diamond cubic elemental silicon [#227], substitutional Se complexed with substitutional Se
functional: HSE06
M_tot (q = +2): 0 μ_B
M_tot (q = +1): 1 μ_B
M_tot (q = 0): 0 μ_B